{"formula": "nickel hafnium tin oxide (Ni2HfSnO6)", "sg": "R3, No. 146", "xc": "r²SCAN+U", "closest Hf–O contact distance [Å]": 2.03, "closest Sn–O contact distance [Å]": 2.03, "closest Ni–O contact distance [Å]": 2.05}
{"formula": "lanthanum yttrium scandium selenide (LaY2ScSe4)", "sg": "P2/m, No. 10", "xc": "r²SCAN", "reflectivity at 450 nm [%]": 13, "reflectivity at 550 nm [%]": 40, "reflectivity at 633 nm [%]": 56, "reflectivity at 650 nm [%]": 60}
{"formula": "strontium platinum antimonide (SrPtSb2)", "sg": "Cmcm, No. 63", "xc": "r²SCAN+rVV10", "mean atomic volume [Å³ per atom]": 26.6}
{"formula": "C14H12Br2N2Pb", "sg": "C2/c, No. 15", "xc": "r²SCAN+rVV10", "hole effective mass mh* normal to the (001) plane [m_e]": 2.5, "hole effective mass along b [m_e]": 2.6, "hole eff. mass (a direction) [m_e]": 4.6}